Simulation summary

compound, symmetry, case, theory, E_surf [J/m^2]
orthorhombic YRhO3, Pnma, "(100) surface, top layer 2 O, then Y", r2SCAN, 1.84
Hf2Pd2InBi, I-42d, "(001) surface, ending in half a plane of Pd over Hf2InBi", r2SCAN, 1.61
Ba2Cu2FeF12, P-1, "(010) surface, ending in F over F and BaCuF", r2SCAN, 0.64
rhombohedral HfNb3O6, R-3, "(11-20) surface, top layer O, then O (out of NbO2), NbO (out of NbO2) and NbO", r2SCAN, 1.36
TiFe, Pm-3m, "(100) surface, ending in half a plane of Fe over Ti", r2SCAN, 3.25
orthorhombic LaMgFe2Al7, Pbam, "(010) surface, top layer Al, then LaAl2", r2SCAN, 1.52
SmOs2, P63/mmc, "(10-11) surface, ending in half a plane of Os over SmOs", r2SCAN, 2.05
La2MgPtO6, P21/c, "(001) surface, ending in half a plane of La2O2 over 2 O", r2SCAN, 1.93